Cu2HgSiTe2Se2 (C2, #5), N at the Te position (N_Te); r²SCAN+rVV10 with HSE06 band edges; (0/-1) charge transition level above the VBM: 0.02 eV; (0/-1) charge transition level below the CBM: 0.81 eV
SrCaMgSbAs (Cmc21, #36), Ni at the Mg position (Ni_Mg); r²SCAN+rVV10 with HSE06 band edges; (+1/0) charge transition level above the VBM: 0.05 eV; (+1/0) charge transition level below the CBM: 1.51 eV; (0/-1) charge transition level above the VBM: 0.81 eV; (0/-1) charge transition level below the CBM: 0.75 eV